DFT results

one Cd atom on free-standing monolayer h-BN with a divacancy, at the transition state for passing through by r2SCAN+rVV10 => d⊥ from the sheet mid-plane 0.21 Å, Bader charge of Cd 0.61 e, site-projected moment of Cd (Hirshfeld scheme) 0.00 Bohr magnetons, M_tot 0 Bohr magnetons, minimum Cd–N separation 2.01 Å, minimum Cd–B separation 2.11 Å
single rhodium atom on free-standing graphene with a C monovacancy under a 2% biaxial tensile strain, at the transition state for crossing the sheet by r2SCAN+rVV10 => d⊥ from the sheet mid-plane 0.00 Å, Bader charge of Rh 0.29 e, minimum Rh–C separation 1.77 Å, deformation energy, E_def, of the 2D sheet 1.16 eV
one iron atom on a free-standing graphene sheet with a 21.8° tilt boundary of 5- and 7-membered carbon rings, at the transition state for crossing the sheet by r2SCAN+rVV10 => d⊥ from the sheet mid-plane 0.19 Å, Bader charge of Fe 0.94 e, site-projected moment of Fe (Hirshfeld scheme) 2.17 Bohr magnetons, M_tot 2.04 Bohr magnetons, minimum Fe–C separation 1.70 Å, deformation energy, E_def, of the 2D sheet 6.00 eV
isolated K atom on substrate-free 1T-HfSe2 single layer with a cross-layer Se vacancy pair on nearest-neighbour top and bottom sites, adsorbed state, relaxed by r2SCAN+rVV10 (remark: this method missed its lab check) => d⊥ from the sheet mid-plane 3.25 Å
one Rh atom on free-standing monolayer h-BN with a single B vacancy, at 4% biaxial tension, at the transition state for crossing the sheet by r2SCAN+rVV10 => d⊥ from the sheet mid-plane 0.00 Å, Bader charge of Rh 0.84 e, site-projected moment of Rh (Hirshfeld scheme) 0.00 Bohr magnetons, M_tot 0 Bohr magnetons, minimum Rh–N separation 1.83 Å, deformation energy, E_def, of the 2D sheet 0.33 eV
one Pt atom on free-standing monolayer 1H-NbS2 with two S vacancies, one in each face and as close as they can be, where it lands by rev-vdW-DF2 (remark: the same calculation in r2SCAN+rVV10 missed its lab check) => d⊥ from the sheet mid-plane 1.25 Å
one Zn adatom on unsupported graphene with a double vacancy whose 4 dangling bonds are each capped by one H, at the transition state for crossing the sheet by r2SCAN+rVV10 => d⊥ from the sheet mid-plane 0.74 Å, Bader charge of Zn 0.85 e, site-projected moment of Zn (Hirshfeld scheme) 0.00 Bohr magnetons, M_tot 0 Bohr magnetons, minimum Zn–C separation 2.00 Å, deformation energy, E_def, of the 2D sheet 2.25 eV
isolated Re atom on suspended pristine bilayer SiO2 (hexagonal), at the transition state for crossing the sheet by r2SCAN+rVV10 => d⊥ from the sheet mid-plane 2.02 Å, Bader charge of Re 0.15 e, site-projected moment of Re (Hirshfeld scheme) 4.24 Bohr magnetons, M_tot 5 Bohr magnetons, minimum Re–O separation 2.72 Å, minimum Re–Si separation 3.10 Å
W/1H-MoTe2 free-standing monolayer with one Te2 double vacancy, both Te atoms of a column removed (one W atom), adsorbed state, relaxed by r2SCAN+rVV10 (remark: this method missed its lab check) => d⊥ from the sheet mid-plane 1.44 Å
one Y atom on free-standing graphene with a four-atom hole (one C and its three neighbours), at its deepest site by r2SCAN+rVV10 => d⊥ from the sheet mid-plane 0.44 Å, Bader charge of Y 1.98 e, site-projected moment of Y (Hirshfeld scheme) 0.12 Bohr magnetons, M_tot 1 Bohr magnetons, minimum Y–C separation 2.33 Å
Ga/1H-MoS2 free-standing monolayer with one S2 double vacancy, both S atoms of a column removed (one Ga atom), at the transition state for crossing the sheet by r2SCAN+rVV10 => d⊥ from the sheet mid-plane 1.12 Å, Bader charge of Ga 0.16 e, site-projected moment of Ga (Hirshfeld scheme) 0.01 Bohr magnetons, M_tot 1 Bohr magnetons, minimum Ga–Mo separation 2.43 Å, deformation energy, E_def, of the 2D sheet 4.31 eV
isolated Fe atom on substrate-free 1T-HfSe2 single layer with a cross-layer Se vacancy pair on nearest-neighbour top and bottom sites, at the transition state for crossing the sheet by r2SCAN+rVV10 => d⊥ from the sheet mid-plane 0.05 Å, Bader charge of Fe -0.21 e, minimum Fe–Se separation 2.51 Å, minimum Fe–Hf separation 2.61 Å, deformation energy, E_def, of the 2D sheet 0.25 eV